According to r²SCAN, an O atom (bonded to 3 In at 2.04 to 2.14 Å) in amorphous indium gallium zinc oxide with an atomic ratio of In:Ga:Zn = 3:2:1 (defect-free, quenched sample 8) (remark: such values missed their lab check; a learned potential made the glass) has a quadrupole coupling C_Q of ¹⁷O of 4.87 MHz and a field-gradient asymmetry η of 0.53.
At the LAK on r2SCAN geometries level, an O atom (bonded to 3 In and 1 Ga; 3.98 Å from the defect) at an O vacancy (charge +2; the missing O was bonded to 1 In, 1 Ga and 1 Zn; nearest metals Ga at 1.9 Å, Zn at 2.0 Å, In at 2.6 Å, Ga at 3.3 Å and Ga at 3.3 Å) in amorphous indium gallium zinc oxide with an atomic ratio of In:Ga:Zn = 2:1:2 (remark: such values missed their lab check; a learned potential made the glass; includes a lasting rearrangement of the glass) shows a quadrupole coupling C_Q of ¹⁷O of -2.50 MHz.
According to r²SCAN, an O atom (bonded to 1 Ga and 2 Zn; 3.68 Å from the defect) at an O vacancy (charge 0; the missing O was bonded to 3 Ga; nearest metals Ga at 1.6 Å, Ga at 1.7 Å, Ga at 2.4 Å, Zn at 3.0 Å and Zn at 3.4 Å) in amorphous Ga-Zn-O with Ga:Zn = 1:1 (remark: such values missed their lab check; a learned potential made the glass) has a quadrupole coupling C_Q of ¹⁷O of -4.35 MHz and a field-gradient asymmetry η of 0.56.
At the HSE06 on r2SCAN geometries level, an O atom (bonded to 3 In and 1 Zn; 3.74 Å from the defect) at an O vacancy (charge +2; the missing O was bonded to 3 In; nearest metals In at 2.4 Å, In at 2.5 Å, In at 3.0 Å, Zn at 3.1 Å and In at 3.2 Å) in amorphous indium gallium zinc oxide with an atomic ratio of In:Ga:Zn = 3:1:1 (remark: such values missed their lab check; a learned potential made the glass) shows a quadrupole coupling C_Q of ¹⁷O of 2.34 MHz.
According to r²SCAN, an O atom (bonded to 3 Ga at 1.80 to 1.99 Å) in a-Ga2O3 (defect-free, quenched sample 5) (remark: such values missed their lab check; a learned potential made the glass) has a quadrupole coupling C_Q of ¹⁷O of 3.32 MHz and a field-gradient asymmetry η of 0.42.
At the HSE06 on r2SCAN geometries level, an O atom (bonded to 4 In at 2.14 to 2.29 Å) in a-In2O3 (defect-free, quenched sample 7) (remark: such values missed their lab check; a learned potential made the glass) shows a quadrupole coupling C_Q of ¹⁷O of 3.01 MHz.
At the HSE06 on r2SCAN geometries level, an O atom (bonded to 1 Ga and 2 Zn; to 1 In, 1 Ga and 2 Zn without the defect; 2.75 Å from the defect) at an O vacancy (charge +2; the missing O was bonded to 1 In and 2 Zn; nearest metals Zn at 2.0 Å, Zn at 2.4 Å, In at 2.7 Å, Ga at 3.1 Å and Ga at 3.5 Å) in amorphous indium gallium zinc oxide with an atomic ratio of In:Ga:Zn = 1:1:2 (remark: such values missed their lab check; a learned potential made the glass) shows a quadrupole coupling C_Q of ¹⁷O of 3.26 MHz.
At the LAK on r2SCAN geometries level, an O atom (bonded to 3 Ga; 3.03 Å from the defect) at an O vacancy (charge 0; the missing O was bonded to 3 Ga; nearest metals Ga at 1.5 Å, Ga at 1.8 Å, Ga at 2.4 Å, Zn at 3.2 Å and Ga at 3.5 Å) in amorphous Ga-Zn-O with Ga:Zn = 5:1 (remark: such values missed their lab check; a learned potential made the glass) shows a quadrupole coupling C_Q of ¹⁷O of 5.50 MHz.
According to r²SCAN, an O atom (bonded to 3 In and 1 Ga; 3.41 Å from the defect) at an O vacancy with one H 3.9 Å away (charge -1; as H on metal; the missing O was bonded to 2 In and 1 Ga; the metals nearest to the vacant site are In at 1.6 Å, In at 2.0 Å, In at 2.9 Å, In at 3.5 Å and Ga at 3.5 Å) in amorphous InGaZnO4 of low density (5.24 g/cm³) (remark: such values missed their lab check; a learned potential made the glass; metals trap two of the electrons, and in HSE06 such forms are almost never as stable as charge +1) has a quadrupole coupling C_Q of ¹⁷O of -3.24 MHz and a field-gradient asymmetry η of 0.81.
At the r²SCAN level, an O atom (neighbours Zn at 1.94 Å (which has 3 O), Ga at 1.95 Å (4 O), Zn at 2.02 Å (4 O), Zn at 2.14 Å (5 O); 3.47 Å from the defect) at an O vacancy (charge +2; the missing O was bonded to 1 Ga and 3 Zn; nearest metals Zn at 2.3 Å, Zn at 2.4 Å, Zn at 2.7 Å, Ga at 3.0 Å and Ga at 3.5 Å) in amorphous Ga-Zn-O with Ga:Zn = 1:2 (remark: such values missed their lab check; a learned potential made the glass) shows a quadrupole coupling C_Q of ¹⁷O of 3.32 MHz and a field-gradient asymmetry η of 0.24.
At the HSE06 on r2SCAN geometries level, an O atom (bonded to 2 In and 2 Zn at 1.97 to 2.24 Å) in amorphous In-Zn-O with In:Zn = 1:3 (defect-free, quenched sample 5) (remark: such values missed their lab check; a learned potential made the glass) shows a quadrupole coupling C_Q of ¹⁷O of 2.49 MHz.
At the r²SCAN level, an O atom (bonded to 1 In and 4 Zn; to 4 Zn without the defect; 3.75 Å from the defect) at an O vacancy holding two H (charge +2; as one H on metal and a hydroxyl; the missing O was bonded to 2 In and 2 Zn; nearest metals Zn at 1.8 Å, In at 2.4 Å, In at 2.4 Å, Zn at 2.8 Å and Zn at 3.6 Å) in amorphous In-Zn-O with In:Zn = 1:5 (remark: such values missed their lab check; a learned potential made the glass) shows a quadrupole coupling C_Q of ¹⁷O of 2.72 MHz and a field-gradient asymmetry η of 0.23.